DFT results

Formula	Symmetry	Case	Method	Remark	Result
Ta4Nb3C7	R-3m	Ti substituting for Ta (site 1 of 2), 25% Ti	r2SCAN	-	density of states within about 0.4 eV of the Fermi energy 0.320 states/eV per atom
tetragonal Ca<sub>4</sub>Pd<sub>3</sub>Rh	P4/mmm, No. 123	-	LDA	-	density of states within about 0.4 eV of the Fermi energy 0.410 states/eV per atom
rhombohedral In<sub>3</sub>Te<sub>4</sub>	R-3m, No. 166	gold on the indium site (site 2 of 2), substituted fraction x = 1/12	r2SCAN	doubtful	density of states within about 0.4 eV of the Fermi energy 0.292 states/eV per atom
rhombohedral AlCoMo<sub>3</sub>Nb<sub>3</sub>	R3, No. 146	-	HSE06	-	density of states within about 0.4 eV of the Fermi energy 0.592 states/eV per atom; spin polarization around the Fermi energy 11.92 %; maximum atom-resolved spin moment 2.258 Bohr magnetons
monoclinic Ag<sub>2</sub>Li<sub>7</sub>Mg<sub>5</sub>Ni<sub>4</sub>	Cm, No. 8	-	HSE06	-	density of states within about 0.4 eV of the Fermi energy 0.314 states/eV per atom
orthorhombic Fe<sub>5</sub>NiPt<sub>6</sub>	Cmmm, No. 65	neutral iron antisite on the platinum site (next to 6 Fe, 2 Ni and 4 Pt), 36-atom host supercell	HSE06	-	density of states within about 0.4 eV of the Fermi energy 0.301 states/eV per atom; spin polarization around the Fermi energy -35.65 %; M<sub>tot</sub> per cell 63.33 Bohr magnetons; maximum atom-resolved spin moment 3.664 Bohr magnetons
trigonal Hf<sub>6</sub>NS	P-31c, No. 163	neutral interstitial krypton, 32-atom host supercell	v2-sregTM	-	density of states within about 0.4 eV of the Fermi energy 0.490 states/eV per atom
Bi3SeS3	P21/m	-	optB86b-vdW	-	density of states within about 0.4 eV of the Fermi energy 0.285 states/eV per atom
orthorhombic Al<sub>8</sub>Cu<sub>4</sub>Yb	Immm, No. 71	neutral copper antisite on the aluminum site (10-fold site), 26-atom host supercell	PBEsol	doubtful: it relaxed to a cell whose proportions differ from the given one's by over 8%	density of states within about 0.4 eV of the Fermi energy 0.671 states/eV per atom
CuAuO2	I4122	Pb substituting for Au, 1 in 8	PBEsol	-	density of states within about 0.4 eV of the Fermi energy 0.443 states/eV per atom
orthorhombic AlGaPdRu	Pmmm, No. 47	cadmium on the gallium site, substituted fraction x = 1/8	r2SCAN	-	density of states within about 0.4 eV of the Fermi energy 0.256 states/eV per atom
A15 AuTa<sub>3</sub>	Pm-3n, No. 223	vanadium on the gold site, 12.5% V-doped	HSE06	-	density of states within about 0.4 eV of the Fermi energy 0.773 states/eV per atom